Within PBEsol on r2SCAN+rVV10 geometries, a free-standing slab model of the anatase (I41/amd) TiO2 (112) surface containing 10 cation layers (before adsorption) (remark: not checked against measurements; these methods wrongly put other TiO2 phases below rutile) is found to have an energy relative to bulk rutile (P42/mnm) of 96.5 meV per cation and a bulk energy difference ΔE (parent crystal minus P42/mnm rutile) of -63.4 meV per cation.